DFT results

ScRhPtSn (space group I-4m2), (100) surface, 6.3 Å film
functional: PBEsol
surface energy: 1.59 J/m²

Mg3Ba(110) slab (space group #225), 11.0 Å film
functional: N12-SX
density of states within about 0.2 eV of the Fermi level: 0.582 states/eV per atom